{"formula": "DyIr2B2", "sg": "Fddd", "xc": "r²SCAN", "Ir–B nearest-neighbor distance [Å]": 2.07, "Dy–B nearest-neighbor distance [Å]": 2.96}
{"formula": "orthorhombic TaAgCaS4", "sg": "#63", "xc": "HSE", "computed Eg (direct) [eV]": 2.84, "computed Eg (with SOC) [eV]": 2.76, "computed Eg^dir (with SOC) [eV]": 2.83}
{"formula": "tetragonal VMnMgF6", "sg": "#102", "xc": "r²SCAN+U", "computed Eg [eV]": 2.36}
{"formula": "Fe2Al9Si4O24", "sg": "C2/m", "xc": "r²SCAN+U", "mean Fe Bader volume [Å3]": 9.7, "mean Al Bader volume [Å3]": 3.2, "mean Si Bader volume [Å3]": 2.8, "mean O Bader volume [Å3]": 12.8}
{"formula": "rhombohedral Au7K4Ge2", "sg": "#166", "xc": "r²SCAN", "real permittivity ε′ at 633 nm": 1.9, "imaginary part of the dielectric constant at a wavelength of 633 nm": 14}
{"formula": "trigonal CuMgYP2", "sg": "#156", "xc": "HSE", "computed Eg [eV]": 0.76}
{"formula": "tetragonal RhFr4O5", "sg": "#79", "xc": "r²SCAN", "density of states effective mass for electrons [m_e]": 12, "conduction-band effective DOS at 300 K [cm⁻³]": 1.1e+21, "gap to the next-higher conduction band in the same spin channel [eV]": 0.07, "mh [m_e]": 23, "valence-band density-of-states effective mass [m_e]": 22, "valence band effective density of states Nv at 300 K [cm⁻³]": 2.6e+21}
{"formula": "HgZnTe2", "sg": "R3m", "xc": "r²SCAN+rVV10 shifted to the HSE06 gap", "refractive index at 589 nm (E ⊥ c)": 3.42, "RI at 589 nm (along c)": 3.56}